Computed values

Ag2HgSI2 (space group Cmc21) was studied in PBEsol (remark: doubtful: two programs disagree under PBEsol), where its harmonic average of the effective mass of holes over crystal directions equals 1.330 m0.
A Pt-for-Zr substitution in ZrV2O7 (space group Pa-3) (1 in 4) was studied in SG4, where its calculated largest energy gap near the Fermi level equals 1.645 eV and its calculated energy gap between occupied and unoccupied states equals 1.645 eV. In experiments on undoped ZrV2O7 (Pa-3), the optical gap is 2.05 eV (ceramic, 298 K, UV-vis absorption).
Within HSE06, an As-for-Se substitution (next to 1 Cd and 3 Zn) in ordered Cd0.6Zn0.4S0.4Se0.6 (space group Cm) (1 in 9) (remark: doubtful: a missing or small moment may come from starting with too little spin, or none) is found to have a calculated largest energy gap near the Fermi level of 1.544 eV, a total spin moment m_s of the cell of 0.000 μB and a highest spin moment of any atom of 0.000 μB.
Within revTPSS, the (11-20) surface of Cs2AgAuTe2 (space group P-6m2) (9.5 Å film) is found to have an E_vac − E_VBM of 4.05 eV.